First-principles data

We ran r2SCAN+rVV10 on the band of the antisymmetric Ge-H stretch of GeH2 bonded to Ge and Si (one mode per cell) at the reacting site after the step Ge2H6(g) → Ge2H5* + H* (at neighbouring atoms of two dimers in one row (bare Si and bare Si)) on clean, 2×1-reconstructed (001) face of silicon (2.4 nm² per periodic cell) (remark: the product may have lower forms) and found that its average length of the stretching bonds is 1.528 angstrom and its Cartesian interatomic force constant along the bond is 16.0 eV/Å².

We ran PBEsol on the band of the O-H stretch of OH bonded to Hf (the higher in wavenumber of 2 such; one mode per cell) at the reacting site after the step Hf-O-H* + SiCl4 → Hf-O-SiCl3* + HCl (earlier: HfCl4 binds at O-H and loses Cl as HCl, then H2O replaces the grafted group's Cl with OH, releasing HCl (three times)) on α-cristobalite SiO2(101) surface with 4.9 single silanol groups per nm² (1.6 nm² per periodic cell) (remark: the product may have lower forms) and found that its average length of the stretching bonds is 0.969 angstrom.

We ran rev-vdW-DF2 on the band of the O-H stretch of hydrogen-bonded OH bonded to two Al and Mo (the higher in wavenumber of 2 such; one mode per cell) at the reacting site after the step O-H* + MoOCl4 → O-MoOCl3* + HCl on surface-hydroxylated α-Al2O3(0001) with bridge-bonded OH at an areal density of 15.3 nm⁻² (1.4 nm² per periodic cell) (remark: the product may have lower forms) and found that its average length of the stretching bonds is 0.986 angstrom.

When the band of the Al-N stretch of NH2 bonded to Al and Hf (one mode per cell) at the reacting site after the step N-H* + HfCl4 → N-HfCl3* + HCl on saturated AlN(10-10) with one Al–NH2 bond per topmost Al and one N–H bond per topmost N (0.9 nm² per periodic cell) is calculated with r2SCAN+rVV10 (remark: the product may have lower forms), the average length of the stretching bonds is 1.901 angstrom.

When the band of the antisymmetric C-H stretch of CH3 bonded to Si (6 modes per cell) at the reacting site after the step SiMe3(NMe2) → SiMe3* + NMe2* on adsorbate-free monoclinic HfO2(-111) (1.3 nm² per periodic cell) is calculated with PBEsol (remark: the product may have lower forms), the average length of the stretching bonds is 1.104 angstrom.

We ran r2SCAN+rVV10 on the band of the Ge-H stretch of GeH bonded to three Ge (one mode per cell) at the reacting site before the step AsH3(g) + H* → AsH2* + H2(g) (at a surface Ge atom) on H-covered Ge(111) surface (1.2 nm² per periodic cell) and found that its average length of the stretching bonds is 1.545 angstrom and its Cartesian interatomic force constant along the bond is 14.6 eV/Å².

When the band of the Si-N stretch of NH2 bonded to Si (mixed with the motion of the slab's own bonds; one mode per cell) at the reacting site before the step N-H* + SiH3(NiPr2) → N-SiH3* + HNiPr2 on (0001) surface of β-Si3N4 bearing 6.0 NH2 and 6.0 NH per square nanometer (1.5 nm² per periodic cell) is calculated with PBEsol, the average length of the stretching bonds is 1.732 angstrom.